crystal; symmetry; theory; result
AgCuF4; #140; r2SCAN+U; "interband ε2 (0.5 eV) 13; interband ε2 (0.75 eV) 5.0; interband ε2 (1 eV) 1.4; interband ε2 (1.25 eV) 3.7; interband ε2 (1.5 eV) 1.2; interband ε2 (2 eV) 0.29"
Ca3MgPt8; R3m; DFT (r2SCAN); "interband ε2 (0.5 eV) 80; interband ε2 (0.75 eV) 45; interband ε2 (1 eV) 31; interband ε2 (1.25 eV) 37; interband ε2 (1.5 eV) 23; interband ε2 (2 eV) 17"
Sc2NiAu3; P4mm; DFT (r2SCAN); "interband ε2 (0.5 eV) 23; interband ε2 (0.75 eV) 15; interband ε2 (1 eV) 15; interband ε2 (1.25 eV) 13; interband ε2 (1.5 eV) 12; interband ε2 (2 eV) 13"
Cs4NaAu3; #25; DFT (r2SCAN); "interband ε2 (3 eV) 3.0; interband ε2 (5 eV) 3.2"
Y2IrAgGa4; #38; DFT (r2SCAN); "interband ε2 (3 eV) 16; interband ε2 (5 eV) 9.7"
Ca2Cu9Zn3; #21; DFT (r2SCAN); "interband ε2 (0.5 eV) 72; interband ε2 (0.75 eV) 60; interband ε2 (1 eV) 45; interband ε2 (1.25 eV) 31; interband ε2 (1.5 eV) 27; interband ε2 (2 eV) 10"
ZnInGaSn; #216; DFT (r2SCAN); "interband ε2 (3 eV) 3.6; interband ε2 (5 eV) 0.76"
1T-Ta2CS2; #164; r2SCAN+rVV10; "interband ε2 (3 eV) 11; interband ε2 (5 eV) 12"
Ca2Zn3Ga4Ge; #115; DFT (r2SCAN); "interband ε2 (0.5 eV) 45; interband ε2 (0.75 eV) 31; interband ε2 (1 eV) 22; interband ε2 (1.25 eV) 19; interband ε2 (1.5 eV) 21; interband ε2 (2 eV) 29"
Sc6As3P2Se; #12; DFT (r2SCAN); "interband ε2 (0.5 eV) 0.72; interband ε2 (0.75 eV) 1.1; interband ε2 (1 eV) 3.5; interband ε2 (1.25 eV) 7.7; interband ε2 (1.5 eV) 9.4; interband ε2 (2 eV) 11"
Sc2Zr; #63; DFT (r2SCAN); "interband ε2 (3 eV) 13; interband ε2 (5 eV) 5.4"
MgGa4Al; C2/m; DFT (r2SCAN); "interband ε2 (3 eV) 8.0; interband ε2 (5 eV) 2.3"
Y5Ga3; #130; DFT (r2SCAN); "interband ε2 (3 eV) 7.3; interband ε2 (5 eV) 7.9"
ScZr3C2; #164; DFT (r2SCAN); "interband ε2 (0.5 eV) 66; interband ε2 (0.75 eV) 39; interband ε2 (1 eV) 28; interband ε2 (1.25 eV) 17; interband ε2 (1.5 eV) 11; interband ε2 (2 eV) 9.4"
Zn11In3; #71; DFT (r2SCAN); "interband ε2 (0.5 eV) 214; interband ε2 (0.75 eV) 115; interband ε2 (1 eV) 69; interband ε2 (1.25 eV) 38; interband ε2 (1.5 eV) 25; interband ε2 (2 eV) 14"
Sc3Ru2Si3; #63; DFT (r2SCAN); "interband ε2 (0.5 eV) 25; interband ε2 (0.75 eV) 33; interband ε2 (1 eV) 35; interband ε2 (1.25 eV) 29; interband ε2 (1.5 eV) 22; interband ε2 (2 eV) 14"
CaLaRh2Al; Imm2; DFT (r2SCAN); "interband ε2 (3 eV) 14; interband ε2 (5 eV) 5.6"
BaCa2Ag4; Immm; DFT (r2SCAN); "interband ε2 (3 eV) 3.2; interband ε2 (5 eV) 3.5"
Sc4ZrCu; #123; DFT (r2SCAN); "interband ε2 (3 eV) 9.2; interband ε2 (5 eV) 5.8"
La2AgSi3; #44; DFT (r2SCAN); "interband ε2 (3 eV) 12; interband ε2 (5 eV) 8.4"
Rh3As2; #115; DFT (r2SCAN); "interband ε2 (0.5 eV) 52; interband ε2 (0.75 eV) 36; interband ε2 (1 eV) 19; interband ε2 (1.25 eV) 18; interband ε2 (1.5 eV) 20; interband ε2 (2 eV) 25"
Sr2Ni2Si; R-3m; r2SCAN+rVV10; "interband ε2 (0.5 eV) 22; interband ε2 (0.75 eV) 11; interband ε2 (1 eV) 16; interband ε2 (1.25 eV) 16; interband ε2 (1.5 eV) 8.8; interband ε2 (2 eV) 6.8"
BaMgAg2Zn2; #164; DFT (r2SCAN); "interband ε2 (3 eV) 12; interband ε2 (5 eV) 3.3"
Ti2Pd3Cu; P4mm; DFT (r2SCAN); "interband ε2 (0.5 eV) 46; interband ε2 (0.75 eV) 25; interband ε2 (1 eV) 17; interband ε2 (1.25 eV) 13; interband ε2 (1.5 eV) 15; interband ε2 (2 eV) 19"